Computed values

crystal; symmetry; system; method; result
Na2SrSnS4; I-42m, No. 121; -; SevenNet-0+D3(BJ) (machine-learned potential); lowest optical phonon at the zone centre (negative if imaginary) 45.55 cm⁻¹
Mg3BeS2Se2; R3m, No. 160; -; r²SCAN+D3(BJ); "lowest optical phonon at the zone centre (negative if imaginary) 38.12 cm⁻¹; mean electronic relative permittivity 4.316; long-wavelength refractive index (mean over directions) 2.078; birefringence (extraordinary less ordinary index) -0.019"
Al3BN2P2; Cm; -; HSE06; lowest optical phonon at the zone centre (negative if imaginary) 160.1 cm⁻¹
K2Na2MgZn3P4; Fmm2, No. 42; +3% [100] uniaxial strain, lateral dimensions fixed; PBEsol; lowest optical phonon at the zone centre (negative if imaginary) 92.20 cm⁻¹